Formula; System; Method; Remark; Result
amorphous In-Ga-Zn oxide (In:Ga:Zn = 1:3:2); "Ga atom (bonded to 4 O; 3.83 Å from the defect) at an O vacancy (charge 0; the missing O was bonded to 1 In and 2 Zn; nearest metals Zn at 1.8 Å, In at 1.8 Å, Zn at 1.8 Å, In at 3.4 Å and In at 3.4 Å)"; HSE06 on r2SCAN geometries; "such values missed their lab check; a learned potential made the glass"; ⁷¹Ga NMR quadrupolar coupling parameter C_Q 10.3 MHz
amorphous In-Ga mixed oxide with a molar In-to-Ga ratio of 1:5; "Ga atom (bonded to 4 O; 3.70 Å from the defect) at an O vacancy (charge +2; the missing O was bonded to 1 In and 2 Ga; nearest metals Ga at 2.1 Å, In at 2.3 Å, Ga at 3.1 Å, Ga at 3.5 Å and In at 3.6 Å)"; r2SCAN meta-GGA; "such values missed their lab check; a learned potential made the glass"; "⁷¹Ga NMR quadrupolar coupling parameter C_Q 30.5 MHz; EFG asymmetry parameter η 0.78"
amorphous In-Ga-Zn oxide (In:Ga:Zn = 2:3:1); "Ga atom (bonded to 5 O; 3.93 Å from the defect) at an O vacancy (charge +2; the missing O was bonded to 2 Ga and 1 Zn; nearest metals Ga at 1.7 Å, Ga at 2.3 Å, Zn at 2.5 Å, Ga at 3.4 Å and Zn at 3.7 Å)"; LAK on r2SCAN geometries; "such values missed their lab check; a learned potential made the glass; includes a lasting rearrangement of the glass"; ⁷¹Ga NMR quadrupolar coupling parameter C_Q -7.6 MHz
amorphous In-Ga-Zn oxide (In:Ga:Zn = 1:1:4); "Ga atom (bonded to 4 O; 3.29 Å from the defect) at interstitial H (charge +1; as a hydroxyl; nearest metals Zn at 2.3 Å, Ga at 2.4 Å, Zn at 2.5 Å, Ga at 2.6 Å and Zn at 3.1 Å)"; LAK on r2SCAN geometries; "such values missed their lab check; a learned potential made the glass; includes a lasting rearrangement of the glass"; ⁷¹Ga NMR quadrupolar coupling parameter C_Q 11.4 MHz
amorphous Ga-Zn mixed oxide with a molar Ga-to-Zn ratio of 1:1; "Ga atom (bonded to 4 O; 2.86 Å from the defect) at an O vacancy with one H 2.5 Å away (charge -1; as H on metal; the missing O was bonded to 1 Ga and 2 Zn; the metals nearest to the vacant site are Ga at 1.6 Å, Zn at 1.7 Å, Zn at 2.2 Å, Ga at 2.9 Å and Ga at 3.3 Å)"; r2SCAN meta-GGA; "such values missed their lab check; a learned potential made the glass; metals trap two of the electrons; the sign means little, as η is near 1"; "⁷¹Ga NMR quadrupolar coupling parameter C_Q 22.1 MHz; EFG asymmetry parameter η 0.90"
amorphous In-Ga mixed oxide with a molar In-to-Ga ratio of 3:1; "Ga atom (bonded to 4 O; 3.21 Å from the defect) at interstitial H (charge -1; as a hydroxyl; nearest metals Ga at 2.7 Å, Ga at 2.7 Å, In at 2.8 Å, In at 2.8 Å and Ga at 3.2 Å)"; LAK on r2SCAN geometries; "such values missed their lab check; a learned potential made the glass; metals trap two of the electrons, and in HSE06 such forms are almost never as stable as charge +1; includes a lasting rearrangement of the glass; the sign means little, as η is near 1"; ⁷¹Ga NMR quadrupolar coupling parameter C_Q 14.1 MHz
amorphous mixed oxide of indium, gallium and zinc in the atomic proportions 1:4:1; "Ga atom (bonded to 5 O; 3.03 Å from the defect) at an O vacancy holding two H (charge +2; as one H on metal and a hydroxyl; the missing O was bonded to 2 Ga and 1 Zn; nearest metals Ga at 1.8 Å, Ga at 1.9 Å, Zn at 2.6 Å, Ga at 2.9 Å and Ga at 3.7 Å)"; HSE06 on r2SCAN geometries; "such values missed their lab check; a learned potential made the glass"; ⁷¹Ga NMR quadrupolar coupling parameter C_Q -8.0 MHz
amorphous mixed oxide of indium, gallium and zinc in the atomic proportions 3:2:1; "Ga atom (bonded to 4 O; 3.14 Å from the defect) at an O vacancy holding one H (charge -1; as H on metal; the missing O was bonded to 2 In, 1 Ga and 1 Zn; nearest metals Ga at 1.6 Å, In at 2.1 Å, In at 2.2 Å, Zn at 2.9 Å and Zn at 3.0 Å)"; HSE06 on r2SCAN geometries; "such values missed their lab check; a learned potential made the glass; it may ionize in a larger cell; metals trap two of the electrons, and in HSE06 such forms are almost never as stable as charge +1"; ⁷¹Ga NMR quadrupolar coupling parameter C_Q 15.9 MHz